Calculations on La3GaC (C2/m, monoclinic) with SevenNet-0 (machine-learned potential) (remark: doubtful: it relaxed to a cell whose proportions differ from the given one's by over 8%) yield a B0 of 47 GPa.

With BEEF-vdW, we obtain for the (1 0 0) surface of Ti5Zn2Al (I4/mmm, tetragonal) (9.9 Å thick) a N(E) within ~0.2 eV of EF of 1.269 states/eV per atom.

Calculations on the (100) surface of SrAu2ZnGa (I-4m2) (8.6 Å film) with r2SCAN (remark: doubtful) yield a N(E) within ~0.2 eV of EF of 0.468 states/eV per atom.

With PET-MAD-S 1.6+D3(BJ) (machine-learned potential), we obtain for Sr6AsPSb2 (Pmm2, orthorhombic) a B0 of 37 GPa.

Calculations on S substituting for I in BeZnI4 (C2) (1 in 24) with rVV10 (remark: doubtful: it relaxed to a cell whose proportions differ from the given one's by over 8%) yield a computed largest eigenvalue gap in the neighborhood of the Fermi level of 2.181 eV and a computed energy gap between occupied and unoccupied states of 0.283 eV.

With PBEsol, we obtain for Ga3AlN2P2 (P3m1, trigonal) a computed energy gap between occupied and unoccupied states of 0.000 eV.

Calculations on an ultrathin sheet of Hf2ZrSe6 with r2SCAN yield an E_vac − E_CBM of 5.0 eV.

With BEEF-vdW, we obtain for Ti2NbTe6 (C2/m) a ΔEf of -0.6 eV atom⁻¹.

With PET-MAD-S 1.6 (machine-learned potential), we obtain for a neutral Al interstitial (Al_i) in Y4AlCl5 (P-1, triclinic) (30-atom host supercell, chemical potentials taken from the elemental phases) a ΔEf of 2.3 eV.

Calculations on the (11-20) surface of MgPbSSe (P-6m2) (8.0 Å film) with SCAN yield a valence band maximum below the vacuum level of 5.4 eV.

Calculations on a neutral Al vacancy (V_Al) (next to 8 Cu and 4 Ni) in NiCu5Al2 (P4/mmm, tetragonal) (32 atoms/cell) with HSE06 yield a N(E) within ~0.4 eV of EF of 0.275 states/eV per atom.

With r²SCAN+D3(BJ)-ATM, we obtain for a neutral Ga vacancy (V_Ga) (site 1 of 2) in ordered In0.5Ga0.5As (Pmm2, orthorhombic) (24-atom host supercell, chemical potentials taken from the elemental phases) (remark: doubtful) a ΔEf of 3.6 eV.

With r2SCAN, we obtain for Ag incorporated on the Nb sublattice (Ag_Nb) in NbPt2 (Immm, orthorhombic) (site fraction 1/9) a substitution energy of 2.8 eV.

Calculations on the (11-20) surface of BaLaAu4 (P6/mmm, hexagonal) (7.1 Å thick) with r2SCAN yield an average nearest-neighbor distance ⟨dNN⟩ of 2.967 angstrom, a geometric slab thickness excluding atomic radii of 4.902 angstrom and a separation of the closest pair of atoms of 2.808 angstrom.

Calculations on the (1 1 0) surface of Fe2Ni3Cu (P4/mmm, tetragonal) (5.3 Å thick) with N12 (remark: doubtful) yield a near-EF spin polarization of -59.78 %.

With PBEsol, we obtain for a neutral Sn vacancy (V_Sn) in Ca2SnS4 (Ama2, orthorhombic) (28 atoms/cell) a computed largest eigenvalue gap in the neighborhood of the Fermi level of 1.152 eV and a computed energy gap between occupied and unoccupied states of 1.152 eV. In experiments on undoped Ca2SnS4 (orthorhombic), the band gap is 2.32 eV.

With SCAN+rVV10, we obtain for MgBe2Hg9S6Te6 (Cm) (remark: doubtful: it includes the strain energy of another functional's geometry) a ΔEf of -0.3 eV atom⁻¹.

Calculations on La3PtCu (C2/m) with r²SCAN+D3(BJ)-ATM yield a ΔEf of -0.5 eV atom⁻¹.

With r2SCAN, we obtain for TaMnFe2Co4As4 (Pm, monoclinic) a V/N of 13 Å^3/atom.

With r2SCAN, we obtain for the (1 0 0) surface of MgNiIn (Pnma, orthorhombic) (17.0 Å thick) a specific surface energy of 1.2 J/m^2.

Calculations on NbCo2B2 (Cmc2_1, orthorhombic) with SevenNet-l3i5 (machine-learned potential) yield a V/N of 10 Å^3/atom.

With N12, we obtain for In incorporated on the W sublattice (In_W) in D019 WIr3 (site fraction 1/6) a N(E) within ~0.4 eV of EF of 0.493 states/eV per atom.

With HSE06, we obtain for MgY2Te4 (C2/m, monoclinic) a ΔEf of -1.5 eV atom⁻¹.

With MS0, we obtain for a neutral La vacancy in SrLaPt2P2 (P63/mmc) (36-atom cell, from the pure elements) (remark: doubtful: it includes the strain energy of another functional's geometry) a ΔEf of 5.5 eV.